Computed values

At the a learned potential, on slabs that it relaxed and DFT didn't level, KBC7 (Pmmm) shows an area-weighted surface energy of the Wulff shape (MLIP-relaxed slabs, no DFT relaxation) of 0.99 J m-2, a percentage area of the dominant form in the equilibrium habit, from slabs optimised with a machine-learned interatomic potential and not DFT of 67 %, a flatness of the equilibrium crystal shape from slabs relaxed with a machine-learning potential rather than DFT of 5.88, an elongation of the equilibrium crystal shape from slabs relaxed with a machine-learned potential rather than DFT of 1.03 and a Wulff particle sphericity Ψ (surface slabs relaxed by a machine-learning force field, not DFT) of 0.59.
At the a learned potential, on slabs that it relaxed and DFT didn't level, Ca2AgCd3As4 (P-3m1) shows an area-weighted surface energy of the Wulff shape (MLIP-relaxed slabs, no DFT relaxation) of 0.65 J m-2, a percentage area of the dominant form in the equilibrium habit, from slabs optimised with a machine-learned interatomic potential and not DFT of 79 %, a flatness of the equilibrium crystal shape from slabs relaxed with a machine-learning potential rather than DFT of 1.01, an elongation of the equilibrium crystal shape from slabs relaxed with a machine-learned potential rather than DFT of 1 and a Wulff particle sphericity Ψ (surface slabs relaxed by a machine-learning force field, not DFT) of 0.87.
At the a learned potential, on slabs that it relaxed and DFT didn't level, BaBiO3 (P-1) shows an area-weighted surface energy of the Wulff shape (MLIP-relaxed slabs, no DFT relaxation) of 0.66 J m-2, a percentage area of the dominant form in the equilibrium habit, from slabs optimised with a machine-learned interatomic potential and not DFT of 19 %, a flatness of the equilibrium crystal shape from slabs relaxed with a machine-learning potential rather than DFT of 1.07, an elongation of the equilibrium crystal shape from slabs relaxed with a machine-learned potential rather than DFT of 1.09 and a Wulff particle sphericity Ψ (surface slabs relaxed by a machine-learning force field, not DFT) of 0.93.
At the a learned potential, on slabs that it relaxed and DFT didn't level, Ba3GaTe4Br (I4/mcm) shows an area-weighted surface energy of the Wulff shape (MLIP-relaxed slabs, no DFT relaxation) of 0.42 J m-2, a percentage area of the dominant form in the equilibrium habit, from slabs optimised with a machine-learned interatomic potential and not DFT of 67 %, a flatness of the equilibrium crystal shape from slabs relaxed with a machine-learning potential rather than DFT of 1, an elongation of the equilibrium crystal shape from slabs relaxed with a machine-learned potential rather than DFT of 1.05 and a Wulff particle sphericity Ψ (surface slabs relaxed by a machine-learning force field, not DFT) of 0.92.
At the a learned potential, on slabs that it relaxed and DFT didn't level, Mg3In2Cl8 (R-3m) shows an area-weighted surface energy of the Wulff shape (MLIP-relaxed slabs, no DFT relaxation) of 0.16 J m-2, a percentage area of the dominant form in the equilibrium habit, from slabs optimised with a machine-learned interatomic potential and not DFT of 53 %, a flatness of the equilibrium crystal shape from slabs relaxed with a machine-learning potential rather than DFT of 2.54, an elongation of the equilibrium crystal shape from slabs relaxed with a machine-learned potential rather than DFT of 1 and a Wulff particle sphericity Ψ (surface slabs relaxed by a machine-learning force field, not DFT) of 0.79.
According to a learned potential, on slabs that it relaxed and DFT didn't, stannite Cu2HgSiTe4 (I-42m) has an area-weighted surface energy of the Wulff shape (MLIP-relaxed slabs, no DFT relaxation) of 0.49 J m-2, a percentage area of the dominant form in the equilibrium habit, from slabs optimised with a machine-learned interatomic potential and not DFT of 37 %, a flatness of the equilibrium crystal shape from slabs relaxed with a machine-learning potential rather than DFT of 1.22, an elongation of the equilibrium crystal shape from slabs relaxed with a machine-learned potential rather than DFT of 1 and a Wulff particle sphericity Ψ (surface slabs relaxed by a machine-learning force field, not DFT) of 0.94.
According to a learned potential, on slabs that it relaxed and DFT didn't, Fe3Hg (P42/mcm) has an area-weighted surface energy of the Wulff shape (MLIP-relaxed slabs, no DFT relaxation) of 1.33 J m-2, a percentage area of the dominant form in the equilibrium habit, from slabs optimised with a machine-learned interatomic potential and not DFT of 57 %, a flatness of the equilibrium crystal shape from slabs relaxed with a machine-learning potential rather than DFT of 1, an elongation of the equilibrium crystal shape from slabs relaxed with a machine-learned potential rather than DFT of 1.28 and a Wulff particle sphericity Ψ (surface slabs relaxed by a machine-learning force field, not DFT) of 0.90.
According to a learned potential, on slabs that it relaxed and DFT didn't, Al2SnS4 (P43212) has an area-weighted surface energy of the Wulff shape (MLIP-relaxed slabs, no DFT relaxation) of 0.37 J m-2, a percentage area of the dominant form in the equilibrium habit, from slabs optimised with a machine-learned interatomic potential and not DFT of 36 %, a flatness of the equilibrium crystal shape from slabs relaxed with a machine-learning potential rather than DFT of 1, an elongation of the equilibrium crystal shape from slabs relaxed with a machine-learned potential rather than DFT of 3.1 and a Wulff particle sphericity Ψ (surface slabs relaxed by a machine-learning force field, not DFT) of 0.82.